First-principles data

formula	symmetry	system	method	result
SrMnIrO6	P312	-	r2SCAN+U	Sr phonon band center 125 cm^-1; Mn phonon band center 325 cm^-1; Ir phonon band center 195 cm^-1; O phonon band center 454 cm^-1
CaTi2O4	Cmcm, #63	Ca 2p3/2 core level	r2SCAN+U	EB measured from E_VBM 347.97 eV